Computed values

crystal  system  functional  remark  binding energy E_b of the antimony 3d5/2 level with respect to the vacuum level of the surface without adsorbates (calibrated to one measured line) [eV]
Si(100)-(2×1), with one H on each dimer atom  Sb atom (in C4H10O2Sb; bonded to 2 O, and to Si of the surface) of the adsorbed product of the step Si-H* + Sb(OEt)3 → Si-Sb(OEt)2* + EtOH, coverage 0.85 per nm²  PBEsol ΔSCF on r2SCAN+rVV10 geometries  its lab check passed, but had no case like this; its calibration, in a metal, may not carry over; the product may have lower forms; less sure, as electrons probably drifted into a level that the hole pulls down  533.87